compound	symmetry	functional	remark	mixing enthalpy with respect to R-3m RhTeS<sub>2</sub> and R-3m IrTeS<sub>2</sub> [meV atom⁻¹]
Ir2RhTe3S6	C2/m	SCAN+rVV10	doubtful: it includes the strain energy of another functional's geometry	0.667